DFT results

When ordered InGa0.5Al0.5O3 [No. 8] (-3% biaxial strain in the (001) plane) is calculated with DFT-PBEsol, the theoretical smallest direct gap is 1.913 eV.
When HgZn5S3Te3 [No. 156] is calculated with PET-MAD-S 1.6 (machine-learned potential) (remark: without LO-TO splitting), the top optical phonon is 321 cm-1.
We ran PET-OMAD-S (machine-learned potential) on ordered In0.5Al0.5Sb [No. 156] (-1% uniaxial strain along [11-20]) and found that its energy relative to the unstrained cell is 0.629 meV/atom and its uniaxial stress, positive in tension is -0.617 GPa.
We ran DFT (r2SCAN) on ordered Sc0.8In0.2N [No. 71] (+1.2% uniaxial strain along [001]) and found that its hole mass (harmonic mean over directions) is 0.469 m_e, its energy relative to the unstrained cell is 1.723 meV/atom and its uniaxial stress, positive in tension is 4.170 GPa.